Computed values

amorphous InGaZnO4 cooled from the melt at 3 K/ps, O atom (bonded to 1 Ga and 3 Zn; 2.70 Å from the defect) at an O vacancy holding one H (charge -1; as H on metal; the missing O was bonded to 2 In and 2 Zn; nearest metals In at 1.7 Å, Zn at 1.9 Å, In at 2.1 Å, Zn at 2.4 Å and Ga at 3.4 Å); DFT (r2SCAN) (remark: such values missed their lab check; a learned potential made the glass; it may ionize in a larger cell; metals trap two of the electrons, and in HSE06 such forms are almost never as stable as charge +1); nuclear quadrupole coupling constant C_Q of ¹⁷O -2.80 MHz; asymmetry η_Q of the quadrupole coupling tensor 0.63
bixbyite Y2O3, F-H pair (F_{O}–H_{i}), charge -1, spin 1/2, about C1 symmetry, nucleus: Y with 6 O at 2.24 to 2.38 Å, 3.66 Å from the atom with the most spin; hybrid DFT (HSE06); N↑ − N↓ in the atom's Voronoi cell 0.141 electrons; integrated s spin density inside the atomic PAW sphere 0.006 electrons; local p-channel spin population (PAW-sphere projection) 0.022 electrons; integrated d spin density inside the atomic PAW sphere 0.066 electrons; f-projected spin magnetization within the atom's PAW sphere 0.005 electrons